Simulation summary

formula	system	theory	effective coordination number of Mg	mean bond length of Mg [Å]	effective coordination number of Zr	mean bond length of Zr [Å]	effective coordination number of O	mean bond length of O [Å]
vacancy-compensated Mg-doped Pca2₁ ZrO₂, Mg on 3.12% of cation sites and vacancies on 1.56% of O sites	epitaxially strained to the (001) plane of the polar phase at +1% biaxial strain, in its own lowest-energy orientation, single Zr₃₁MgO₆₃ SQS	r2SCAN+rVV10	5.3	2.103	6.6	2.146	3.4	2.144